Calculated properties

Crystal	Space group	Case	Method	Remark	Result
tetragonal ordered Zn0.5Cd0.5O	No. 115	-	PBE0	-	calculated bandgap energy 2.11 eV
RhCo	P63/mmc	(10-10) surface, 6.9 Å film	PBE	-	avg. NN distance rNN 2.521 Å; separation of the film's two opposite outermost atomic planes 5.878 Å; closest atom–atom distance 2.485 Å
trigonal PtGeSb2Te5	No. 156	V_Sb[0] (site 2 of 2), supercell size: 36 atoms, reference: pure elements	MACE-MPA-0 (machine-learned potential)	doubtful: it includes the strain energy of another functional's geometry	formation energy E_f -0.21 eV
(110) tetragonal ordered Ge0.5Si0.5O2 surface	No. 109	film 8.6 angstroms in thickness	RPBE	-	specific surface energy 0.63 J/m²